Calculated properties

Formula & Space group & Functional & Result \\
\hline
CuTcO4 & Cmcm & r2SCAN+U & density 4.65 g/cm³; energy above competing phases -14 meV/atom \\
CuAuAl2Te4 & I-4 & r²SCAN & density 5.98 g/cm³; energy above competing phases 21 meV/atom; cohesive energy 3.33 eV/atom \\